DFT results

formula & space group & system & theory & remark & result \\
\hline
Janus SnSSe & P3m1 & ultrathin sheet, 1 layer & DFT-LDA & doubtful: it includes the strain energy of another functional's geometry & enthalpy of formation -0.4 eV/atom \\
sylvanite AuAgTe$_{4}$ & - & Mn incorporated on the Ag sublattice (Mn$_{Ag}$), 1 in 4 & DFT (PBEsol) & doubtful & energy of substitution -0.1 eV \\